Formula & Case & Method & Remark & Result \\
\hline
near-interface Ge dangling bond with three Ge–Si back bonds in the SiO2/unstrained Si0.75Ge0.25(001) system & 0.6 Å from interface 2 on the Si0.75Ge0.25 side & HSE06 hybrid DFT & one site in one model; one charge is only metastable; this method failed its lab check on Si and SiC & (+1/0) charge transition level above the VBM of Si0.75Ge0.25 -0.23 eV; trap depth below the Si0.75Ge0.25 conduction band edge, +1/0 transition 1.24 eV; +1/0 CTL referenced to the VBM of amorphous SiO2 3.80 eV; (+1/0) charge transition level below the CBM of amorphous SiO2 3.67 eV \\
Si dangling bond (backed by two Ge and one O) with added O near the interface of HfO2/SiO2 on Si0.75Ge0.25(001) strained to Si & 0.4 Å into Si0.75Ge0.25 from interface 4, the lower-side (001) Si0.75Ge0.25–SiO2 interface & HISS & one site in one model; one charge is only metastable; a lower structure may be missing; the passivant also bonds to other atoms; includes a wider rearrangement of the stack; the same calculation in HSE06 missed its lab check & (+1/-1) charge transition level above the VBM of Si0.75Ge0.25 -0.19 eV; (0/-1) charge transition level above the VBM of Si0.75Ge0.25 -0.31 eV \\